Calculated properties

Crystal	Case	Method	Remark	Zn 2p core-level shift (CLS) from the mean Zn binding energy in the pristine film [eV]
a-InGaZnO4 obtained at a quenching rate of 270 K ps⁻¹	Zn atom (neighbours O at 1.89, 1.90, 1.95 and 2.27 Å; nearest metal Zn at 2.97 Å; 2.9 Å from the defect) at interstitial H (charge +1; as a hydroxyl; nearest metals Ga at 2.4 Å, Zn at 2.5 Å, Zn at 2.6 Å, In at 2.9 Å and Zn at 2.9 Å)	r²SCAN ΔSCF	not checked against measurements; a learned potential made the glass; includes a lasting rearrangement of the glass; without the cell's charged background, about 0.2 eV higher per unit of positive charge	0.20